{"compound": "PbHgS2", "space_group": "R3m", "system": "at 3 GPa", "method": "HSE06@PBE", "calculated energy gap [eV]": 0.9}